Calculated properties

Sm2MgN4S in P4/nmm by r²SCAN+rVV10 (remark: 4f moments left out) => net magnetic moment μ 0.00 μB/atom
TaXeF7 in P21 by r²SCAN+D4 => net magnetic moment μ 0.00 μB/atom